With r2SCAN-D4//ωB97X-D3(BJ), we obtain for the gas-phase reaction of IrF6 with (CH3)3CNH2 to form Ir((CH3)3CNH)F5 by proton transfer and HF elimination (remark: the same calculation in ωB97M-V missed its lab check on activation energies; strong spin-orbit coupling is left out) an activation enthalpy at 298 K (from separated reactants, doublet path) of 49.0 kJ/mol.

Calculations on the gas-phase ligand-exchange reaction MoOCl4 + Al(C2H5)3 → MoO(C2H5)Cl3 + Al(C2H5)2Cl with PBE0-D3(BJ)//ωB97X-D3(BJ) (remark: not checked against measurements) yield an activation enthalpy at 298 K (from separated reactants, singlet path) of -38.0 kJ/mol.

Calculations on the gas-phase reaction SiHMe(OEt)2 + H2O → SiH(OH)(OEt)2 + CH4 with ωB97M(2)//PBE0-D3(BJ) (remark: not checked against measurements; the barrier from the reactants' complex may be much higher) yield an activation enthalpy at 298 K (one step, from separated reactants) of 169.6 kJ/mol.

With PBE0-D3(BJ), we obtain for the gas-phase reaction Rh(MeCp)(cod) + NH3 → Rh(NH2)(cod) + MeCpH (cod: 1,5-cyclooctadiene) (remark: not checked against measurements; the saddle lies below the separated products; the barrier from the reactants' complex may be much higher) an activation enthalpy at 298 K (one step, from separated reactants) of 139.7 kJ/mol and an activation entropy at 298 K and 1 bar (one step, from separated reactants) of -157 J/(mol K).

With ωB97M-V//PBE0-D3(BJ), we obtain for the gas-phase reaction SiH3OH → SiH2O + H2 (remark: this method missed its lab check on main-group barriers) an activation enthalpy at 298 K (one step) of 273.0 kJ/mol.

Calculations on the gas-phase reaction Si(NHiPr)(NMe2)3 → SiH(NMe2)3 + HN=CMe2 with PBE0-D3(BJ) (remark: not checked against measurements) yield an activation enthalpy at 298 K (one step) of 294.8 kJ/mol and an activation entropy at 298 K and 1 bar (one step) of -15 J/(mol K).

With r2SCAN-D4//PBE0-D3(BJ), we obtain for the gas-phase reaction Pb(OEt)2 → Pb(OH)(OEt) + C2H4 (remark: not checked against measurements) an activation enthalpy at 298 K (one step) of 235.0 kJ/mol.

Calculations on the gas-phase reaction InMe2(OiPr) + H2O → InMe(OH)(OiPr) + CH4 with r2SCAN-D4//PBE0-D3(BJ) (remark: not checked against measurements; the barrier from the reactants' complex may be much higher) yield an activation enthalpy at 298 K (one step, from separated reactants) of 38.7 kJ/mol.